Compound	Space group	System	Method	Remark	Result	measured
SrNaAs	P-62m	-	AFQMC on cohesion (against r2SCAN)	-	change in cohesive energy on going from DFT to auxiliary-field QMC -0.08 eV atom⁻¹	-
Cu5Pd3	Cmmm	-	r2SCAN meta-GGA	-	bulk elastic modulus 170 GPa	-
WBa3N3	P6_3/m	-	r2SCAN meta-GGA	-	elastic shear modulus 23 GPa; modulus of elasticity 58 GPa	-
(11-20)-oriented SnZrCu2 surface	P6_3/mmc	-	r2SCAN meta-GGA	-	WF 4.63 eV	-
LiH3As2O7	P-1	-	r2SCAN meta-GGA	-	bulk elastic modulus 17 GPa	-
(110)-oriented BaP8 surface	P-1	-	r2SCAN meta-GGA	may be polar	surface energy 0.57 J/m^2	-
Fe2Si	P-3m1	-	r2SCAN meta-GGA	-	enthalpy of formation -0.21 eV atom⁻¹	Fe2Si (phase not stated): formation enthalpy = -77.9 kJ/mol
stannite-type InZn2CuS4	-	-	AFQMC on cohesion (against r2SCAN)	-	change in cohesive energy on going from DFT to auxiliary-field QMC 0.04 eV atom⁻¹	-
MgPt2Si2	C2/m	(001) surface	r2SCAN meta-GGA	-	surface energy 1.01 J/m^2	-
(010)-oriented SnHf3O8 surface	P2	-	r2SCAN meta-GGA	-	surface energy 1.48 J/m^2	-
SrCaCuP2O8	Cm	-	r2SCAN+U	-	highest magnetic moment on any atom 0.72 Bohr magnetons; volume magnetization μ_0M 0.00 T; energy by which FM order is favored over the best competing order -11 meV per magnetic atom	-
(100)-oriented Cr3Sr5F19 surface	P1	-	r2SCAN meta-GGA	may be polar	surface energy 0.67 J/m^2	-
β-Mg3As2	-	-	r2SCAN meta-GGA	-	magnetic moment per atom 0.00 μ_B/atom	-
Al10MgO16	R3m	gap: HSE06, wavelength: 193, thickness: 500	an independent-particle absorption spectrum (r2SCAN, shifted to HSE06's gap)	-	computed optical absorption edge minus bandgap 0.41 eV; n(193 nm) 1.84; birefringence (λ = 193 nm) 0.005	Al10MgO16 (spinel, Fd-3m): refractive index = 1.729 (at 589 nm, synthetic, MgO.5Al2O3)
AlSI	Pca2_1	-	AFQMC on cohesion (with the RPA's size correction)	-	AFQMC atomization energy per atom 3.78 eV atom⁻¹; correlation fraction of the cohesive energy (E_coh^corr/E_coh) 34 %	-
(10-13)-oriented Ti9O2N4 surface	P-3c1	-	r2SCAN meta-GGA	-	surface energy 2.29 J/m^2	-
AgCs2F6	I4/mmm	-	r2SCAN meta-GGA	-	density ρ 4.36 g/cm^3; ΔE vs. competing phases -33 meV atom⁻¹; crystal binding energy relative to isolated atoms 3.07 eV atom⁻¹	-
Cu2Ra2O5	Pna2_1	-	r2SCAN+U+rVV10	-	bulk elastic modulus 43 GPa	-
CoNb2B2	Immm	-	r2SCAN meta-GGA	-	enthalpy of formation -0.64 eV atom⁻¹	-
PtIn	C2/m	(20-1) surface	r2SCAN meta-GGA	-	WF 4.43 eV	-
KBi5S8	Cm	(010) surface	r2SCAN meta-GGA	-	surface energy 0.39 J/m^2	-
MgLiSbO4	P4_122	-	diffusion Monte Carlo on cohesion (with LDA's fixed nodes, against r2SCAN+rVV10)	-	cohesive energy correction ΔE_coh from diffusion quantum Monte Carlo -0.14 eV atom⁻¹	-
Pb7GeTe8	Fm-3m	-	r2SCAN+rVV10	-	enthalpy of formation -0.41 eV atom⁻¹	-
ZnSr3Sb2O9	P-3m1	-	HSE06 hybrid DFT	-	computed electronic band gap 2.51 eV	-